According to PBEsol on HSE06 geometries, the Ca_{Al}-Si_{Al} complex in α-aluminium oxide (space group R-3c, No. 167) (charge +2, spin 1, about C1 symmetry, nucleus: Ca with 6 O at 2.07 to 2.35 Å, part of the defect, 4.13 Å from the atom with the most spin) has a quadrupole coupling eQVzz/h of ⁴³Ca of 3.84 MHz and a net spin on the atom (in its Voronoi cell) of 0.031 electrons.
According to r²SCAN + Kubo-Greenwood on PBEsol geometries, Cr randomly substituted for Mo in cubic molybdenum (space group Im-3m, No. 229) (6.0 defects per 100 lattice sites, initialized ferromagnetically, no phonons, orientationally averaged, Mott two-current model without spin mixing) (remark: the extrapolation to zero broadening is over 20% unsure; spin mixing could raise it; some moments ended antiparallel, which may not be the lowest order; this functional tends to overestimate metals' moments) has a residual resistivity of 1.3 μΩ cm and a residual resistivity per defect concentration of 0.22 μΩ cm per % of sites.
At the rev-vdW-DF2 level, the band of the Si-O stretch of OH bonded to Si (one mode per cell) at the reacting site after the step B-O-H* + Hf(NMe2)4 → B-O-Hf(NMe2)3* + HNMe2 (earlier: BCl3 binds at O-H and loses Cl as HCl, then H2O replaces the grafted group's Cl with OH, releasing HCl (twice)) on α-cristobalite SiO2(101) with 4.9 single silanols per nm² (1.6 nm² cell) (remark: such values missed their lab check in r2SCAN+rVV10; the product may have lower forms) shows a harmonic wavenumber of 949 cm-1.
According to r²SCAN+rVV10, rhenium cluster containing 5 atoms, supported on copper(111) (energetically preferred 3D or upright adsorption geometry) has a shortest Re-Re distance within the cluster of 2.40 Å, a shortest distance to a surface Cu atom of 2.53 Å, a net Bader charge on the cluster of 0.54 e, a net Hirshfeld spin moment on the cluster of 0.0 μB and an adhesion energy against the free cluster frozen in this shape (positive if bound) of 10.64 eV.
According to RPBE, Mn substituting for Co at the coincidence interface of B20 CoSi(001) with Ti-terminated TiN(111) (one solute atom per 1.15 nm², matched at 6:15 surface cells, rotated by 0°, TiN strained by 1.5% and -2.4%) (remark: the same calculation in r2SCAN missed its lab check; an idealized interface, with no sites tried inside the TiN; the interface was relaxed in a higher electronic state; the conductor would break within itself first) has a Rice-Wang change in the work of separation per solute atom (negative if embrittling) (solute on the CoSi fracture surface) of 0.17 eV.
According to PBEsol, polar orthorhombic (Pca21) HfO2 with Ti on 6.25% of the cation sites ((001) film at 0% biaxial strain, one quasi-random Hf30Ti2O64 cell, uniform polarization reversal with the polar and spacer layers swapping roles) (remark: the same calculation in r2SCAN+rVV10 missed its lab check; real films switch at far lower fields) has an intrinsic coercive field from the path's steepest slope (forward) of 25.3 MV/cm and an intrinsic coercive field from the path's steepest slope (backward) of 22.6 MV/cm.
According to PBEsol on HSE06 geometries, the Ge_{C}-V_{C} complex in cubic diamond (carbon) (charge +1, spin 1/2, about C2h symmetry, nucleus: C with 4 C at 1.51 to 1.55 Å, 1.51 Å from the atom with the most spin, mean of 4 alike) has an isotropic ¹³C hyperfine coupling a of -4.27 MHz, an axial ¹³C hyperfine coupling b (A∥ = a + 2b) of 1.68 MHz and a net spin on the atom (in its Voronoi cell) of 0.008 electrons.
At the ωB97M-V/SMD//B3LYP-D4 level, the aqueous cleavage of the Si-N bond of Si(NH2)2(OH)-NH2 (a cluster model of silicon nitride) by two HF (3 further explicit waters, etchant at 1 mol/L, its parts already together, associative path) (remark: this method missed its lab check; the change with temperature is unreliable; ωB97M-V's Si-N barriers are far below those from measured etch rates) shows a Gibbs energy barrier at 80 °C (largest rise from the reactants or any minimum reached first) of 47.7 kJ/mol and a log10 of the Eyring rate per bond in s⁻¹ (80 °C, 1 mol/L of preassociated etchant) of 5.8.